First-principles data

When LaSmAl<sub>2</sub>O<sub>6</sub> in Pmn2<sub>1</sub> is calculated with DFT-r2SCAN, the ΔE<sub>f</sub> is -3.6 eV/atom.
We ran DFT-r2SCAN on AgNbO3 in C2/m and found that its ΔE<sub>f</sub> is -2.1 eV/atom.
We ran r2SCAN+rVV10 on Ba<sub>2</sub>ZnSi<sub>3</sub> in P6/mmm and found that its ΔE<sub>f</sub> is -0.5 eV/atom.
When La9YAl2N5 in P4/mmm is calculated with DFT-r2SCAN, the ΔE<sub>f</sub> is -1.1 eV/atom.
When kyawthuite (bismuth antimonate) is calculated with DFT-HSE06, the ΔE<sub>f</sub> is -1.3 eV/atom.
We ran DFT-r2SCAN on Y4Pa3As7 in I4/mmm and found that its ΔE<sub>f</sub> is -1.6 eV/atom.
We ran DFT-r2SCAN on Fe<sub>4</sub>GaPb in Amm2 and found that its ΔE<sub>f</sub> is 0.2 eV/atom.
When MnNi<sub>6</sub>Ge<sub>6</sub> in P6/mmm is calculated with DFT-r2SCAN, the ΔE<sub>f</sub> is -0.2 eV/atom.
We ran DFT-r2SCAN on Nb3Rh8Pd5 in C2/m and found that its ΔE<sub>f</sub> is -0.4 eV/atom.
We ran DFT-r2SCAN on La<sub>2</sub>Te<sub>3</sub>O<sub>12</sub> in P-3m1 and found that its ΔE<sub>f</sub> is -1.9 eV/atom.
When Cr2Zr2GeO12 in Pbcn is calculated with DFT-r2SCAN, the ΔE<sub>f</sub> is -2.4 eV/atom.
When PdTe<sub>3</sub> in P-3m1 is calculated with r2SCAN+rVV10, the ΔE<sub>f</sub> is -0.2 eV/atom.
We ran DFT-r2SCAN on LaNiO<sub>3</sub> in P-62c and found that its ΔE<sub>f</sub> is -2.4 eV/atom.
When Rb<sub>2</sub>Ba<sub>2</sub>Te<sub>3</sub> in P2<sub>1</sub>3 is calculated with r2SCAN+rVV10, the ΔE<sub>f</sub> is -1.7 eV/atom.
We ran r2SCAN+rVV10 on GaAl<sub>2</sub>As<sub>3</sub> in I-4m2 and found that its ΔE<sub>f</sub> is -0.5 eV/atom.
We ran DFT-r2SCAN on Hg<sub>3</sub>MoTe<sub>2</sub> in P-6m2 and found that its ΔE<sub>f</sub> is -0.1 eV/atom.